Relaxed structures from a DFT study of these cases:
- Mo(CO)6 adsorbed on bare NiSi(010), in the setting Pnma, whose b is the shortest axis
- the reaction Mo(CO)6 → MoC5O5* + CO* on bare NiSi(010), in the setting Pnma, whose b is the shortest axis
- the reaction Mo(CO)6 → Mo(CO)5* + CO* on bare NiSi(010), in the setting Pnma, whose b is the shortest axis

They can include metastable forms and reference structures, such as a clean host or a free molecule. Learned potentials proposed many of the starting structures, and made any amorphous part.

A slab (C6MoNi40O6Si40), relaxed in r2SCAN+rVV10 with the first 32 atoms held:
93
Lattice="10.1792 0 0 0 11.0949 0 0 0 27.5" pbc="T T F"
Si 4.181 0.468 6
Si 9.271 0.468 6
Si 1.636 2.305 6
Si 6.726 2.305 6
Ni 5.048 3.819 6
Ni 10.138 3.819 6
Ni 2.504 4.502 6
Ni 7.593 4.502 6
Si 4.181 6.016 6
Si 9.271 6.016 6
Si 1.636 7.853 6
Si 6.726 7.853 6
Ni 5.048 9.367 6
Ni 10.138 9.367 6
Ni 2.504 10.049 6
Ni 7.593 10.049 6
Ni 2.586 1.046 7.674
Ni 7.676 1.046 7.674
Ni 0.041 1.728 7.674
Ni 5.131 1.728 7.674
Si 3.453 3.242 7.674
Si 8.543 3.242 7.674
Si 0.908 5.079 7.674
Si 5.998 5.079 7.674
Ni 2.586 6.593 7.674
Ni 7.676 6.593 7.674
Ni 0.041 7.276 7.674
Ni 5.131 7.276 7.674
Si 3.453 8.79 7.674
Si 8.543 8.79 7.674
Si 0.908 10.626 7.674
Si 5.998 10.626 7.674
Si 4.164 5.828 9.176
Si 9.26 5.828 9.188
Si 1.641 8.012 9.191
Si 6.733 8.038 9.174
Si 4.16 0.553 9.386
Si 9.272 0.592 9.442
Si 1.619 2.205 9.412
Si 6.724 2.205 9.412
Ni 5.025 3.716 9.376
Ni 10.125 3.719 9.356
Ni 2.46 4.386 9.387
Ni 7.546 4.392 9.394
Ni 5.016 9.471 9.362
Ni 10.113 9.473 9.354
Ni 2.479 10.142 9.376
Ni 7.587 10.162 9.357
Ni 2.562 6.577 10.642
Ni 7.651 6.615 10.603
Ni 0.031 7.258 10.582
Ni 5.123 7.263 10.559
Si 3.414 8.69 10.898
Si 8.512 8.717 10.892
Si 0.838 5.12 10.98
Si 5.904 5.169 10.964
Ni 2.549 1.124 11.219
Ni 5.099 1.649 11.164
Si 3.567 3.361 11.225
Si 8.674 3.352 11.187
Si 6.092 10.544 11.167
Si 0.946 10.561 11.169
Ni 7.659 1.128 11.256
Ni 0.039 1.675 11.296
Si 6.614 2.85 12.452
Ni 7.563 4.957 12.466
Si 4.228 6.544 12.527
Si 9.329 6.477 12.515
Ni 5.026 8.901 12.479
Ni 10.092 8.92 12.505
Si 4.122 11.063 12.486
Si 9.233 0.014 12.644
Ni 2.487 4.977 12.591
Si 1.701 7.462 12.559
Si 6.839 7.457 12.575
Ni 2.422 9.662 12.603
Ni 7.543 9.667 12.624
Si 1.663 2.778 12.717
Ni 10.06 4.231 12.842
Ni 4.967 4.338 12.896
C 9.487 3.83 14.491
Mo 3.262 3.392 14.848
C 4.603 1.864 14.923
C 5.018 4.588 14.963
O 5.424 1.096 15.168
C 1.82 2.012 15.176
C 2.119 5.062 15.263
O 1.093 1.163 15.456
O 9.077 3.583 15.527
O 5.873 5.138 15.519
O 1.552 5.941 15.732
C 3.487 3.403 16.825
O 3.59 3.44 17.962
